rev-vdW-DF2//r²SCAN+rVV10 predicts that the etch step I(g) → I (on the site's own Ge), with none of the surface's bonds parted (the first reaction of I• near the Ge-Ge back bond of (*Ge)3GeI) on Ge(111) covered by 1 ML H (one per top Ge atom) (1.25 nm² cell) (remark: not checked against measurements; without the halogen atom's spin-orbit coupling) has an adsorption energy of the reactant in the initial state, negative when bound of -0.64 eV.
optB88-vdW//rev-vdW-DF2 gives the reaction Si2H6* + Cl* → SiH3SiH2* + HCl* on Si-terminated IrSi(011) (axes b < a < c) precovered with 8.9 Cl per nm² (1.57 nm² cell) (remark: the same calculation in rev-vdW-DF2 missed its lab check on clean surfaces' barriers) an activation barrier with respect to the separately adsorbed reactants of 1.50 eV and a reverse activation energy relative to the separately adsorbed products of 2.00 eV.
r²SCAN predicts that the La-C pair (La_Hf–C_O) in hafnium dioxide (space group Pca2_1) (charge -1, at a 4-fold site of O, C1 symmetry, local vibrational mode: the only one, an asymmetric Hf-C-Hf stretch) (remark: its lab check passed, but had no case like this) has a harmonic isotope shift ν(¹³C) − ν(¹²C) for substitution of the defect C atom of -29.8 cm⁻¹.
PBEsol on HSE06 geometries gives F on O's site next to F on O's site in monoclinic ZrO2 (space group P21/c) (charge +1, spin 1/2, on the O site with 3 Zr at a mean 2.09 Å and the O site with 3 Zr at a mean 2.09 Å, about C1 symmetry, nucleus: Zr with 7 O at 2.05 to 2.25 Å, 3.34 Å from the atom with the most spin) (remark: hardly checked against measurements for such a metal; the orbital term is left out, and may be large; the isotropic part lacks core polarization) a ⁹¹Zr anisotropic hyperfine coupling constant b (A∥ = a + 2b) of 1.39 MHz.
PBE0-D3(BJ)//ωB97X-D3(BJ) predicts that the gas-phase oxidative addition of CH3CH2I to CoCl2 to form Co(C2H5)Cl2I (remark: the same calculation in ωB97M-V missed its lab check on transition metals' reaction enthalpies; spin-contaminated; a ground state's spin is unsure) has an enthalpy change of the reaction at 298 K of 70.9 kJ/mol.
optB88-vdW//rev-vdW-DF2 gives HCN adsorbed on Al/Sc-terminated Al3Sc(111) precovered with 12.1 N per nm² (1.16 nm² cell) (remark: the same calculation in rev-vdW-DF2 missed its lab check on clean surfaces; the surface itself rearranges; the layer has a lower arrangement that the search missed; may include a further rebuilding of the surface) an energy of adsorption (negative = exothermic) of -3.28 eV and a shift in adsorption energy vs. the clean surface (positive if weaker) of -1.48 eV.
RPBE//rev-vdW-DF2 gives the reaction CHNH* → CH* + NH* on Al/Cu-terminated θ-CuAl2(101) (remark: not checked against measurements) an energy of reaction with all species adsorbed separately of -0.30 eV.
r²SCAN gives Cr segregated at the Σ3 (112)[1-10] symmetric tilt grain boundary in fcc Rh (one solute atom per 0.71 nm²) (remark: this method missed its lab check) a solute segregation energy to the lowest-energy site from a substitutional site in bulk Rh (negative if bound) of 0.03 eV.